DFT results

[HSE06] CsKNa2Te2 (P4mm), +2.4% biaxial strain in the (110) plane, other dimensions held: lowest q = 0 optical phonon frequency ν_opt (minus sign if imaginary) = 44.39 cm⁻¹
[rVV10] rhombohedral Nb3MoS8 (R3m, #160), +3% biaxial strain in the (0001) plane: lowest q = 0 optical phonon frequency ν_opt (minus sign if imaginary) = 91.04 cm⁻¹
[HSE06] tetragonal Ti3Pt4 (I4/mmm, #139), -1.6% uniaxial strain along [100]: lowest q = 0 optical phonon frequency ν_opt (minus sign if imaginary) = 66.39 cm⁻¹
[PET-OMAD-S (machine-learned potential)] rock-salt YN (Fm-3m), +1.5% uniaxial strain along [001]: lowest q = 0 optical phonon frequency ν_opt (minus sign if imaginary) = 174.9 cm⁻¹